First-principles data

r2SCAN+U gives AcVAsO6 in P312 a distance to the convex hull of 66 meV/atom, a ρ of 6.36 g/cm3 and an E_form (SOC) of -2.584 eV/atom.

r2SCAN gives Sr2PdZrO6 in P2_1/c a compression modulus of 170 GPa.